{"compound": "wurtzite ZnO", "space_group": "P63mc", "system": "Os on Zn's site, charge +1, spin 3/2, about Cs symmetry, nucleus: Zn with 4 O at 1.92 to 2.07 Å, 2.96 Å from the atom with the most spin, mean of 2 alike", "method": "r2SCAN on HSE06 geometries", "remark": "the ground state is unsure; the isotropic part lacks core polarization", "isotropic hyperfine coupling constant of ⁶⁷Zn [MHz]": 5.05, "b(⁶⁷Zn) (hyperfine convention A∥ = a + 2b) [MHz]": 0.16}